Simulation summary

Crystal & Symmetry & System & Functional & Remark & Result \\
\hline
PtCoB₂ & I4̄m2 & +0.5% (001) biaxial strain & PBE & - & density of states within about 0.2 eV of the Fermi level 0.275 states/eV per atom; energy relative to the unstrained cell 0.298 meV/atom; mean in-plane stress, positive in tension 1.313 GPa \\
Na₂Li₂OS & R3̄m & - & PBEsol & without LO-TO splitting & top optical phonon 431 cm⁻¹ \\